First-principles data

InBiC3N6 (R3c); DFT-LDA; effective mass of electrons: 1.27 m0
Zr2AgCu3 (P3m1); optB86b-vdW; V/N: 16.5 Å^3/atom
ordered RuGe0.25Si0.75 (R3), in the Ni4GeSi3 lattice; GGA-PBE (remark: doubtful: the gap is so narrow that the bands may be crossed or inverted); calculated minimum direct band gap: 0.247 eV
SnGeSi2O8 (Imm2), +1.2% biaxial strain in the (100) plane; SevenNet-l3i5 (machine-learned potential); V/N: 9.7 Å^3/atom